Calculated properties

MgNi3Ag2 in P-3m1 (in the MgPd3Ag2 lattice) was studied in MS0, where its density of states within about 0.2 eV of the Fermi energy equals 0.993 states/eV per atom.
Cd2STe in R-3m was studied in GGA-PBEsol, where its density of states within about 0.2 eV of the Fermi energy equals 0.266 states/eV per atom.